Simulation summary

| Crystal | System | Theory | Remark | Initial-state O 1s binding-energy shift (relative to its element's mean in the defect-free film) [eV] | Initial-state O 1s binding-energy shift (relative to the same atom without the defect) [eV] |
|---|---|---|---|---|---|
| amorphous InGaZnO4 | O atom (bonded to 1 In, 1 Ga and 2 Zn; 3.31 Å from the defect) at interstitial H (charge +1; as a hydroxyl; nearest metals Ga at 2.3 Å, In at 2.6 Å, Ga at 2.6 Å, Zn at 2.7 Å and Ga at 2.9 Å) | r2SCAN meta-GGA | not checked against measurements; a learned potential made the glass; without the cell's charged background, about 0.2 eV higher per unit of positive charge; with the core hole its sign may differ | 0.38 | 0.37 |